{"formula": "MgCdHg3ZnTe6", "sg": "P1, #1", "xc": "HSE06@PBE", "computed band gap [eV]": 0.92}